Within r2SCAN, ZnPt2MgBa (space group I-4m2) is found to have a formation energy of -0.77 eV per atom. Within HSE06, CdYAl (space group P63/mmc) is found to have a formation energy of -0.45 eV per atom. Rb3TeO3F3 (space group R3) was studied in LDA (remark: doubtful: it includes the strain energy of another functional's geometry), where its formation energy equals -2.23 eV per atom. AuSr2LiO4 (space group P4/mmm) was studied in r²SCAN+D4, where its formation energy equals -2.12 eV per atom.